aluminum oxide chloride (space group Pca2_1), 2D sheet, 1-layer slab; rMS-RPBEl; ionization potential: 8.19 eV
Hf3S2Se3Te (space group Cm), 2D sheet, 2 layers thick; DFT (LDA) (remark: doubtful); ionization potential: 5.24 eV
KLiHgF6 (space group P312), (11-20) surface, 8.1 Å film; r2SCAN+SOC (remark: doubtful: the cells may differ in a second way, such as a distortion that only some of them made, so their differences needn't come from the stated change); ionization potential: 7.92 eV
SrI2 (space group Pbca), (010) surface, 22.7 Å film; PBEsol+D3(BJ); ionization potential: 6.27 eV